Simulation summary

Cu2 Si2 Y1 in I4/mmm, No. 139, J ∥ [010] on (101), single crystal, Fuchs-Sondheimer-type diffuse surfaces with p = 0
functional: r2SCAN + a Boltzmann size-effect model
remark: not checked against measurements; its bulk resistivity comes from a calculation that missed its lab check
ρ(295 K) of a square wire, w = h = 5 nm: 49.5 micro-ohm cm
ρ(295 K) of a square wire, w = h = 10 nm: 29.4 micro-ohm cm
ρ(295 K) of a square wire, w = h = 20 nm: 19.3 micro-ohm cm

the aqueous cleavage of the Si-O bond of Si(OH)3-OAl(OH)3⁻ (a cluster model of a silicate of Al) by HF, 3 further explicit waters, etchant at 1 mol/L, associative path
functional: ωB97M-V/SMD//B3LYP-D4
remark: this method missed its lab check; the metal has fewer neighbors than in many solids, so may react far more easily than its film; the metal may hold too few waters; forms with a further bridge, which can be much lower, were left out
gas-phase electronic contribution to the activation free energy at 25 °C: 64.2 kJ mol⁻¹
solvation contribution to the Gibbs free energy of activation (implicit solvent, 25 °C): 4.0 kJ mol⁻¹
ΔZPE‡ at 25 °C: -10.2 kJ mol⁻¹
thermal contribution to the activation enthalpy (excluding zero-point energy) at 25 °C: -3.7 kJ mol⁻¹
−TΔS‡ at 25 °C: 8.2 kJ mol⁻¹

gaseous Al(SH)3, name: tris(sulfanyl)aluminium
functional: PBE0-D3(BJ)//ωB97X-D3(BJ)
remark: not checked against measurements
vertical ionization potential: 9.63 eV
adiabatic ionization energy (AIE): 9.28 eV
electron affinity E(optimized neutral) − E(optimized anion): 0.91 eV
vertical detachment energy (VDE) of the anion: 2.07 eV

amorphous multicomponent oxide with In, Ga and Zn cations in a mole ratio of 4:2:3, O atom (bonded to 4 In at 2.17 to 2.35 Å), quenched structure 2, no defects
functional: HSE06 on r2SCAN geometries
remark: such values missed their lab check; a learned potential made the glass; the sign means little, as η is near 1
C_Q(¹⁷O): -2.87 MHz

the gas-phase dissociative ionization e⁻ + c-C4H8 → C4H7⁺ (SMILES [CH]1CCC1) + H + 2 e⁻, parent molecule: cyclobutane
functional: ωB97M-V//ωB97X-D3(BJ)
reaction threshold energy from thermochemistry at 0 K: 11.05 eV

W(NtBu)2(NMe2)2 adsorbed on bare Mo(110), molecular adsorption, coverage 0.65 nm⁻²
functional: r2SCAN+rVV10
remark: partly dissociated, with a bond stretched by over 18%; at best metastable, as a reacted form is lower in r2SCAN+rVV10
Bader charge on the adsorbate (net, positive for electron loss): -1.37 e
work function change upon adsorption: -1.44 eV

adlayer of CHC on the Al termination of Al$_3$Ti(110), surface cell area 1.4 nm²
functional: rev-vdW-DF2
remark: the surface itself rearranges
work function of the adsorbate-covered surface at 4.3 per nm²: 4.00 eV
work function of the adsorbate-covered surface at 5.0 per nm²: 3.89 eV
work function of the adsorbate-covered surface at 5.7 per nm²: 3.96 eV
work function of the adsorbate-covered surface at 7.1 per nm²: 3.70 eV
mean net charge per adsorbate from Bader analysis, coverage 7.1 per nm²: -2.70 e

Ca7 Ni4 Sn13 in P4/m, No. 83, DFT-r2SCAN optimised crystal structure
functional: PBEsol + Boltzmann transport with a constant relaxation time
remark: the same calculation in r2SCAN missed its lab check on Hall coefficients for a constant mean free path; so anisotropic that a polycrystal's value can lie far from the mean
295 K ordinary Hall coeff. (low field, B along a, − for electrons, + for holes): 4.17 ×10⁻¹⁰ m³/C
R$_H$ (ordinary, B → 0, B ∥ c, T = 295 K, negative if electron-like): 16.1 ×10⁻¹⁰ m³/C
orientation-averaged normal Hall coefficient at 295 K (low field, negative for n-type conduction): 8.13 ×10⁻¹⁰ m³/C

cyclic adsorbate cyclo[C(C)CHCHCHCH] on a Ru(0001) slab
functional: optB88-vdW//rev-vdW-DF2
remark: the same calculation in rev-vdW-DF2 missed its lab check
energy of formation from CH$_4$(g) and H$_2$(g): 5.36 eV

freestanding (101)-oriented tetragonal ZrO$_2$ (P42/nmc) thin film with a thickness of 4 cation layers, indexing cell: 3.6 × 3.6 × 5.2 Å, adsorbates: none
functional: r2SCAN+rVV10
remark: not checked against measurements; the k-mesh can miss a band edge
electron affinity (EA) based on the bulk conduction band edge, averaged over the top and bottom surfaces: 3.01 eV

gaseous PdOBr, name: bromooxopalladium
functional: ωB97M-V//ωB97X-D3(BJ)
remark: not checked against measurements
E(neutral) − E(anion) with both at the neutral equilibrium geometry: 3.29 eV
electron affinity E(optimized neutral) − E(optimized anion): 3.36 eV
vertical detachment energy (VDE) of the anion: 3.42 eV

Cl substituting for Si at the coincidence interface of C54 TiSi2(001) with Ti-terminated TiN(111), one solute atom per 1.38 nm², matched at 7:19 surface cells, rotated by 4.2°, TiN strained by -3.1% and -3.6%, with a the shortest axis and c the longest
functional: RPBE
remark: not checked against measurements; an idealized interface, with no sites tried inside the TiN; the host has moments that may be an artifact; the interface was relaxed in a higher electronic state
min E$_{seg}$ vs. substitutional solute in bulk TiSi$_2$ (E$_{seg}$ < 0: segregation favored): -1.49 eV